DFT results

When K2SnSeS (P21/m, No. 11) is calculated with r²SCAN+rVV10 shifted to the HSE06 gap, the calculated onset–gap separation (E_onset − E_gap) is 0.18 eV, the photon energy at which the direct absorption coefficient reaches 10 μm⁻¹ is 2.97 eV, the direct absorption coefficient at 589 nm is 1.2 per μm and the ideal PCE at 0.5 μm absorber thickness (direct transitions only) is 18.1 %.

When Ba3CrN4 (Pbca, No. 61) is calculated with r²SCAN shifted to the HSE06 gap, the calculated onset–gap separation (E_onset − E_gap) is 0.10 eV, the photon energy at which the direct absorption coefficient reaches 10 μm⁻¹ is 2.69 eV, the direct absorption coefficient at 589 nm is 0.00 per μm and the ideal PCE at 0.5 μm absorber thickness (direct transitions only) is 14.0 %.